Simulation summary

Q: What does r2SCAN give for a (11-20) slab of ordered InP₀.₇₅As₀.₂₅ in R3m (4.2 Å thin film)?
A: The ionization energy is 5.54 eV.

Task: estimate the PBEsol result for ordered Mg₀.₅Cd₀.₂₅Zn₀.₂₅S in Cm.
Answer: ΔH_f -1.06 eV atom⁻¹

Task: estimate the r2SCAN result for Mg replacing In (MgIn) in rock salt indium nitride (x_Mg = 12.5%).
Answer: calculated largest energy gap near the Fermi level 0.610 eV and calculated gap between the highest occupied and lowest unoccupied levels 0.000 eV
Experimentally, undoped InN (P63mc) has a band gap of 0.7 eV (approximate).

Q: What does HSE06 give for a (101) slab of NiCu₄Al₅ in P4/mmm (8.7 Å thin film)?
A: The calculated band gap E_g is 0.00 eV.